DFT results

Sn4Zn4Te3Se5 (Cmm2), Cmm2 order with 25% unlike pairs
functional: BEEF-vdW
remark: doubtful: it includes the strain energy of another functional's geometry
relative energy vs. the Cmm2 ordering with 58% heteroatomic pairs: 7.852 meV/atom